Computed values

At the DFT-PBEsol level, gamma-H2CdO2 (+1% biaxial strain in the (001) plane) shows a min. optical phonon freq. at Γ (imag. as negative) of 72.34 cm⁻¹, an average high-frequency dielectric constant of 3.640 and an orientationally averaged refractive index in the long-wavelength limit of 1.908. Experiment gives unstrained H2CdO2 (P-3m1) a refractive index of 1.802 (at 589 nm, in the basal plane).